DFT results

crystal & system & functional & remark & shortest Ti-Mo distance [Å] & shortest Ti-Ti distance [Å] & Bader charge of the Ti solute [e] & expansion normal to the boundary, relative to the clean one [Å] \\
\hline
bcc Mo Σ5 (310)[001] symmetrical tilt grain boundary containing Ti & replacing Mo, 6.37 solute atoms per nm² & r²SCAN & the solute's site lies off the boundary plane & 2.65 & 3.15 & 1.16 & -0.02 \\